| Crystal | Case | Method | Energy of the S = 3/2 state relative to the S = 5/2 state [kJ/mol] | Energy of the S = 1/2 state relative to the S = 5/2 state [kJ/mol] |
|---|---|---|---|---|
| gaseous Mn(C17H29)(C13H23) (C17H29 has SMILES CC(C)(C)c1cc(C(C)(C)C)[c-](C(C)(C)C)c1, C13H23 has SMILES C=C(C=C([CH2-])C(C)(C)C)C(C)(C)C) | derived from the crystal (space group P21/c, 4 formula units per primitive cell) | r²SCAN on an unrelaxed geometry taken from a crystal | 111 | 184 |